Calculations on the gas-phase reaction SbMe2F → SbMe2 + F with PBE0-D3(BJ) yield a Sb-F bond length to the leaving ligand in the reactant of 1.931 Å, a total Wiberg-Mayer bond index to the leaving ligand of 0.60, a k_rel (relaxed force constant) of the bond undergoing dissociation of 339 N/m, a Q_Bader(L), L = leaving ligand, reactant geometry of -0.74 e and an electronic dissociation energy to unrelaxed fragments of 452 kJ/mol.